Calculated properties

Nb3WO8 (space group P2/m), +1% biaxial strain in the (001) plane; PW91; electronic density of states near the Fermi level (within about 0.4 eV) 0.457 states/eV per atom
Zr3Cd (space group Pm-3m); PBE; enthalpy of formation -0.08 eV per atom
rock-salt GaN (space group #225); HSE06@PBE; calculated bandgap energy 1.38 eV [measured: GaN (wurtzite, P63mc): band gap 3.4 eV (at Γ)]
pyrite-type MgTe2 (space group Pa-3); PBEsol0; calculated bandgap energy 2.50 eV
Zn6S2SeTe3 (space group #8); LDA; volume per atom 23.2 Å³/atom
ordered SnS0.5Se0.5 (space group #123); r²SCAN; mass per unit volume 5.572 g/cm^3; average nearest-neighbor distance 2.959 Å; a 4.189 Å; lattice parameter c 5.918 Å; average nearest-neighbor distance at the 6-coordinate Sn site 2.961 Å
SbO (space group Pm-3m); PET-OMat-S (machine-learned potential); B0 108 GPa
chalcopyrite CuInSe2 (space group #122), applied [100]–[001] shear of +2.25%; r²SCAN; strain energy Es 1.285 meV atom⁻¹; shear stress τ 0.746 GPa
intermetallic Mn4HgPb (space group #187), -1.2% biaxial strain parallel to (10-10); revTPSS; electronic density of states near the Fermi level (within about 0.2 eV) 0.800 states/eV per atom; spin polarization near EF 13.17 %; largest local magnetic moment (spin contribution) 3.552 μ_B
zinc-blende BeS; r²SCAN; volume per atom 14.5 Å³/atom
ScV2N2Cl (space group #187); PET-MAD-S 1.6 (machine-learned potential); lowest zone-center optical phonon frequency (negative if imaginary) 133.8 cm⁻¹
NbMoS4 (niobium molybdenum sulfide), two-dimensional structure, uniaxially strained in-plane by -0.75%, normal to a shortest lattice vector; PBEsol; a 3.239 Å; length of lattice vector b 5.562 Å; average nearest-neighbor distance 2.407 Å; thickness d from the bottommost to the topmost atom 3.123 Å; shortest S–neighbor distance in the first coordination shell 2.397 Å; longest S bond length in the first coordination shell 2.449 Å